Calculated properties

Within HSE06, the Ba-Nb pair (BaHf–NbHf) in monoclinic HfO2 [P2_1/c] is found to have a binding energy for Fermi level in the middle of the gap (positive if bound) of 0.75 eV and a binding energy for Fermi level at the conduction band minimum (positive if bound) of -0.30 eV.